Simulation summary

compound & space group & functional & result \\
\hline
K2CaAs2O7 & P21/c & r²SCAN with spin–orbit coupling & valence spin splitting 0.00 meV; valence spin splitting coefficient α 0.00 eV Å; conduction spin splitting 0.00 meV; conduction spin splitting coefficient α 0.00 eV Å \\
SrNiIr & Imma & r2SCAN meta-GGA & energy of formation -0.18 eV per atom \\